Computed values

DFT (r2SCAN) gives PdGeF8 [Imm2] (species: F2) a mean energy to give off all its F2 of 4.65 eV per molecule and a mass that it can give off as F2 of 45.9 %.